First-principles data

Ba1 Bi2 Cd1 In1 (10-14) surface (R-3m, No. 166)
functional: r²SCAN+rVV10
work function Φ: 3.5 eV

Co3 Ru1 Y2 (10-17) surface (R-3m, No. 166)
functional: r2SCAN
work function Φ: 3.3 eV

C14 TaFe2 (11-20) surface
functional: r2SCAN
work function Φ: 4.2 eV

Ti1 W1 (111) surface (Fd-3m, No. 227)
functional: r²SCAN+rVV10
work function Φ: 3.3 eV